[r2SCAN+rVV10] K3NpSb2Se6 (C2/m): sizes of spin moments (with spin-orbit coupling, Np) = 3.59 μB
[r²SCAN] Ni3Pt (Pmmm): sizes of spin moments (with spin-orbit coupling, Ni) = 0.88 μB, sizes of spin moments (with spin-orbit coupling, Pt) = 0.36 μB, net spin moment (with spin-orbit coupling) = 2.76 μB per formula unit